DFT results

Crystal & Symmetry & Case & Theory & Remark & Result \\
\hline
zinc-blende ZnS & F$\bar{4}$3m, #216 & Rh$_{Zn}$ defect, doped with 12.5% rhodium & PBEsol & doubtful & net magnetic moment of the simulation cell (spin only) 0.469 μB; largest local magnetic moment (spin contribution) 0.242 μB \\
Ag$_{2}$Al$_{2}$Se$_{3}$Te & C2, #5 & Sb$_{Te}$ defect, substituted fraction x = 1/4 & r²SCAN & - & net magnetic moment of the simulation cell (spin only) 0.999 μB; largest local magnetic moment (spin contribution) 0.247 μB \\
SrTl$_{2}$SnCl$_{6}$ & R3, #146 & Sr$_{Tl}^{×}$ defect (site 2 of 2), 30 atoms/cell & PBEsol & - & net magnetic moment of the simulation cell (spin only) 1 μB; largest local magnetic moment (spin contribution) 0.285 μB \\
CrRh$_{7}$ & Fm$\bar{3}$m, #225 & Mn$_{Cr}$ defect, substituted fraction x = 1/4 & r²SCAN & doubtful & net magnetic moment of the simulation cell (spin only) 9.813 μB \\
Al$_{2}$TaNbO$_{8}$ & Cm, #8 & N$_{O}$ defect (site 8 of 8), doped with 12.5% nitrogen & r²SCAN & - & net magnetic moment of the simulation cell (spin only) 1 μB; largest local magnetic moment (spin contribution) 0.584 μB \\
YTiSi$_{2}$O$_{7}$ & C2, #5 & V$_{Si}^{×}$ defect, 33 atoms/cell & PBEsol+U & - & net magnetic moment of the simulation cell (spin only) 1 μB; largest local magnetic moment (spin contribution) 0.581 μB \\
Ba4As2ClI & P2/m & neutral As interstitial, 32-atom cell & LDA & - & net magnetic moment of the simulation cell (spin only) 1 μB; largest local magnetic moment (spin contribution) 0.161 μB \\
CsLuTe$_{2}$ & P6$_{3}$/mmc, #194 & Zr$_{Lu}$ defect, substituted fraction x = 1/8 & r²SCAN+D3(BJ) & - & net magnetic moment of the simulation cell (spin only) 1 μB; largest local magnetic moment (spin contribution) 0.582 μB \\
Al$_{2}$NP & R3m, #160 & V$_{Al}^{×}$ defect (4-fold site), 52 atoms/cell & rev-vdW-DF2 & doubtful & net magnetic moment of the simulation cell (spin only) 0.229 μB; largest local magnetic moment (spin contribution) 0.032 μB \\
TiTaFeCo & F$\bar{4}$3m, #216 & V$_{Ta}^{×}$ defect, 32 atoms/cell & PBEsol & doubtful & net magnetic moment of the simulation cell (spin only) 10.27 μB \\
Ag2Cr2SiS6 & C2/m & Br substituting for S (3-fold site), 1 in 18 & WC & not the ground state & net magnetic moment of the simulation cell (spin only) 17 μB; largest local magnetic moment (spin contribution) 2.727 μB \\
Fe$_{8}$Al & I4/mmm, #139 & Al$_{Fe}^{×}$ defect (next to 2 Al and 12 Fe), 27 atoms/cell & PBEsol & doubtful & net magnetic moment of the simulation cell (spin only) 44.87 μB \\
SrSnO$_{3}$ & Imma, #74 & Ce$_{Sr}$ defect, doped with 25% cerium & r²SCAN & doubtful: the moment doesn't fit the electron count, so bands are partly filled on this k-mesh & net magnetic moment of the simulation cell (spin only) 1.21 μB; largest local magnetic moment (spin contribution) 1.100 μB \\
ScVO$_{4}$ & C2/c, #15 & Ir$_{V}$ defect, substituted fraction x = 1/4 & PBEsol & doubtful: it relaxed to a cell whose proportions differ from the given one's by over 8% & net magnetic moment of the simulation cell (spin only) 2 μB; largest local magnetic moment (spin contribution) 0.725 μB \\
MgGaAlO4 & C2/m & Ge substituting for Ga, 1 in 6 & EV93 & - & net magnetic moment of the simulation cell (spin only) 0.995 μB; largest local magnetic moment (spin contribution) 0.385 μB \\
ScBiFe$_{2}$O$_{6}$ & Amm2, #38 & V$_{O}^{×}$ defect (next to 1 Fe), 30 atoms/cell & PBEsol & not the ground state & net magnetic moment of the simulation cell (spin only) 28 μB; largest local magnetic moment (spin contribution) 3.604 μB \\
palmierite-type Ba$_{3}$Nb$_{2}$O$_{8}$ & R$\bar{3}$m, #166 & Sc$_{Nb}$ defect, substituted fraction x = 1/4 & r²SCAN & - & net magnetic moment of the simulation cell (spin only) 2 μB; largest local magnetic moment (spin contribution) 0.547 μB \\
Pt$_{7}$Cu$_{5}$ & Pmm2, #25 & Co$_{Pt}$ defect (site 5 of 5), doped with 4.76% cobalt & PBEsol & doubtful & net magnetic moment of the simulation cell (spin only) 2.537 μB \\
CaWO$_{4}$ & I4$_{1}$/a, #88 & Fe$_{W}$ defect, doped with 12.5% iron & BLYP & - & net magnetic moment of the simulation cell (spin only) 2 μB; largest local magnetic moment (spin contribution) 1.291 μB \\
In$_{4}$Al$_{3}$As$_{6}$Sb & Cm, #8 & V$_{As}^{×}$ defect (site 2 of 6), 42 atoms/cell & r²SCAN & doubtful: the moment doesn't fit the electron count, so bands are partly filled on this k-mesh & net magnetic moment of the simulation cell (spin only) 0.875 μB; largest local magnetic moment (spin contribution) 0.089 μB \\
BaCa$_{2}$ZnSe$_{4}$ & Cmcm, #63 & V$_{Se}^{×}$ defect (next to 4 Ca), 32 atoms/cell & EV93 & doubtful: the moment doesn't fit the electron count, so bands are partly filled on this k-mesh & net magnetic moment of the simulation cell (spin only) 0.917 μB; largest local magnetic moment (spin contribution) 0.023 μB \\
MgSe & R3m, #160 & I$_{Se}$ defect (site 3 of 3), substituted fraction x = 1/12 & AK13 & - & net magnetic moment of the simulation cell (spin only) 1 μB; largest local magnetic moment (spin contribution) 0.031 μB \\
ZrRuI$_{6}$ & P31m, #157 & Y$_{Zr}$ defect, substituted fraction x = 1/6 & SCAN+rVV10 & - & net magnetic moment of the simulation cell (spin only) 1.003 μB; largest local magnetic moment (spin contribution) 0.219 μB \\
CuAlSe$_{2}$ & P4$_{2}$/m, #84 & Al$_{Se}^{×}$ defect, 32 atoms/cell & LDA & - & net magnetic moment of the simulation cell (spin only) 0.984 μB; largest local magnetic moment (spin contribution) 0.229 μB \\
reidite (ZrSiO$_{4}$) & I4$_{1}$/a, #88 & As$_{O}$ defect, substituted fraction x = 1/16 & r²SCAN & - & net magnetic moment of the simulation cell (spin only) 1 μB; largest local magnetic moment (spin contribution) 0.332 μB \\
Cs2NaBiCl6 & Fm-3m & neutral Bi interstitial, 30-atom cell & r²SCAN & doubtful & net magnetic moment of the simulation cell (spin only) 0.333 μB; largest local magnetic moment (spin contribution) 0.063 μB \\
N$_{2}$S$_{3}$Cl$_{2}$ & - & Br$_{S}$ defect (site 3 of 3) in a sheet, substituted fraction x = 1/15 & PBEsol & - & net magnetic moment of the simulation cell (spin only) 1 μB; largest local magnetic moment (spin contribution) 0.158 μB \\
ZnMn$_{2}$Te$_{4}$ & I4$_{1}$/amd, #141 & Al$_{Zn}$ defect, substituted fraction x = 1/4 & HISS & - & net magnetic moment of the simulation cell (spin only) 33 μB; largest local magnetic moment (spin contribution) 4.531 μB \\
K2LiCrF6 & Fm-3m & Na substituting for K, 1 in 8 & r²SCAN & - & net magnetic moment of the simulation cell (spin only) 12 μB; largest local magnetic moment (spin contribution) 2.835 μB \\
Cu$_{2}$HgI$_{4}$ & P$\bar{4}$2m, #111 & H$_{i}^{×}$ defect, 28 atoms/cell & GAM & - & net magnetic moment of the simulation cell (spin only) 1 μB; largest local magnetic moment (spin contribution) 0.193 μB \\
BaP$_{2}$O$_{4}$H$_{4}$ & Ccce, #68 & V$_{H}^{×}$ defect, 44 atoms/cell & LDA & - & net magnetic moment of the simulation cell (spin only) 1 μB; largest local magnetic moment (spin contribution) 0.225 μB \\
Sr$_{2}$AgAuO$_{4}$ & C2/m, #12 & F$_{i}^{×}$ defect, 24 atoms/cell & MS0 & doubtful: the moment doesn't fit the electron count, so bands are partly filled on this k-mesh & net magnetic moment of the simulation cell (spin only) 0.630 μB; largest local magnetic moment (spin contribution) 0.087 μB \\